DFT results

Q: What does PBE+U give for NaAgFe2O3 (P212121)?
A: The net magnetic moment is 0.00 μB per atom.